Calculated properties

A sheet of ordered GeS0.5Se0.5 (space group Pmc2_1, No. 26) (1 layer) was studied in DFT-PBEsol, where its effective mass of electrons equals 0.27 mₑ.